formula	space group	theory	remark	mixing enthalpy (reference states: Zn and Cd, both in space group P63/mmc) [meV atom⁻¹]
Cd1 Zn3	Imm2	PBEsol	doubtful: the cell and its end members may not have kept one structure	76.12